Simulation summary

At the r²SCAN level, an O atom (bonded to 2 In and 1 Ga at 1.80 to 2.17 Å) in melt-quenched amorphous InGaZnO4 (quench rate 270 K/ps) (defect-free, melt-quenched sample 2) (remark: such values missed their lab check; a learned potential made the glass) shows a ¹⁷O quadrupolar coupling constant C_Q of 4.65 MHz and an asymmetry parameter η of the electric field gradient tensor of 0.75.